Calculations on AgMnO$_{4}$ (#14) with r²SCAN yield an effective mass of electrons of 2.90 m₀.
With r²SCAN+rVV10, we obtain for C$_{28}$H$_{32}$CdO$_{9}$ (#5) an effective mass of electrons of 3.70 m₀.
With r²SCAN, we obtain for Zn$_{2}$GeSiN$_{4}$ (#121) an effective mass of electrons of 0.27 m₀.
With r²SCAN, we obtain for CsTl$_{2}$CdF$_{5}$ (#71) an effective mass of electrons of 0.55 m₀.
Calculations on K$_{2}$PbTe$_{3}$O$_{12}$ (#166) with r²SCAN yield an effective mass of electrons of 0.36 m₀.
Calculations on Ga$_{5}$As$_{2}$PS$_{3}$ (#25) with r²SCAN yield an effective mass of electrons of 0.21 m₀.
With r²SCAN+U, we obtain for LiMo$_{3}$O$_{8}$ (#12) an effective mass of electrons of 2.10 m₀.
With r²SCAN, we obtain for Na$_{3}$Ce$_{2}$YS$_{6}$ (#12) an effective mass of electrons of 2.70 m₀.